{"compound": "indium nitride (InN)", "system": "silver in an interstitial position", "method": "r2SCAN meta-GGA", "Bader charge of the Ag atom in charge state +1 [e]": 0.31}
{"compound": "GaAl3P4", "space_group": "P-43m, no. 215", "system": "silver dopant on a gallium site, ordered alloy", "method": "r2SCAN meta-GGA", "Bader charge of the Ag atom in charge state -2 [e]": 0.11}